Relaxed structures from a DFT study of the recoil ejection of HfCl3 from the surface of initially bare amorphous HfO2, then modified (O replaced by 2 Cl: 7.5 per nm²)

They can include metastable forms, forms that only their symmetry keeps from distorting, and reference structures, such as a clean host or a free molecule. Many lattices were held, and may come from another functional. Learned potentials proposed many of the starting structures, and made any amorphous part.

A slab (18 Cl, 6 H, 28 Hf and 50 O atoms), relaxed in r2SCAN with the first 49 atoms held:
102
Lattice="11.0452 0 0 -0.3012 10.8186 0 0 0 29.7" pbc="T T F"
H 3.936 6.808 2
O 4.147 7.473 2.655
H 0.503 1.544 3.021
H 2.618 3.776 3.005
O 1.034 0.885 3.479
O 1.971 3.436 3.627
H 6.892 8.544 3.691
O 1.544 9.102 3.869
O 9.528 8.735 4.066
Hf 3.057 7.979 4.209
H 4.377 10.627 4.22
O 2.018 6.307 4.3
O 4.565 9.685 4.311
O 6.901 8.257 4.61
Hf -0.088 9.996 4.559
O 10.165 4.413 4.75
Hf 2.333 1.742 4.914
O 4.261 1.958 4.916
Hf 1.026 4.792 4.981
H 6.879 6.044 4.958
O 9.872 0.572 5.287
O 6.962 5.309 5.578
O 7.571 2.533 5.751
Hf 8.725 8.243 5.782
O 1.72 0.124 5.932
Hf 5.617 9.168 6.042
O 1.548 3.061 6.13
Hf 8.717 4.309 6.109
O 3.958 7.954 6.117
Hf 5.618 2.347 6.356
O 9.403 6.454 6.389
O 10.53 9.066 6.431
O 5.564 0.263 6.567
Hf 8.797 1.012 6.78
O 7.66 9.826 6.836
O 0.983 5.385 6.872
O 5.046 4.194 6.951
O 6.887 7.56 6.973
O 9.74 2.813 7.215
Hf 6.206 5.764 7.69
O 1.466 8.172 7.661
Hf 0.733 10.249 7.7
Hf -0.152 6.857 7.828
Hf 0.517 3.438 7.92
O 7.726 4.499 7.956
O 4.279 2.079 8.061
O 6.846 1.814 8.203
Hf 3.387 7.977 8.179
O 5.192 9.052 8.168
O 10.065 0.191 8.189
O 4.171 6.137 8.343
O 1.041 1.505 8.393
O 9.339 8.095 8.641
Hf 5.119 0.297 8.668
O 10.329 4.999 8.658
O 2.79 10.127 8.696
Hf 4.079 3.969 8.808
Hf 7.379 8.785 8.777
O 2.122 4.031 9.165
Hf 7.466 3.137 9.517
O 6.804 6.957 9.471
O 5.887 4.533 9.641
O 6.469 10.441 9.659
O 0.375 9.941 9.84
Hf 10.791 1.086 9.945
O 0.201 6.916 9.871
O 8.838 1.649 10.067
O 0.029 3.153 10.25
O 4.323 0.489 10.589
Hf 10.098 8.378 10.633
O 8.391 9.421 10.589
O 3.89 3.073 10.695
O 8.423 4.457 10.708
Hf 10.309 5.177 10.655
Cl 3.395 7.959 10.688
Hf 2.266 10.263 10.824
O 6.489 1.97 10.925
O 1.637 1.219 11.035
Hf 1.948 3.199 11.1
Hf 7.818 0.358 11.205
Hf 7.112 5.967 11.164
O 9.076 6.74 11.318
Hf 4.834 1.838 12.018
Cl 1.462 5.43 11.994
Cl 10.058 0.487 12.384
Cl 0.738 8.753 12.447
Cl 6.29 7.674 12.568
Cl 5.918 4.279 12.73
Cl 10.043 3.811 13.146
Cl 3.223 10.61 13.138
Cl 6.637 0.492 13.381
Cl 2.94 2.879 13.415
Cl 8.963 9.103 14.808
Cl 7.981 5.771 15.043
Cl 0.115 6.396 15.255
Hf 9.902 4.196 15.643
Cl 8.429 2.431 15.977
Cl 0.829 3.107 16.196
Hf 9.18 7.542 16.534
Cl 7.198 7.911 17.678
Cl 9.543 5.256 17.844
Cl 10.683 8.623 17.926
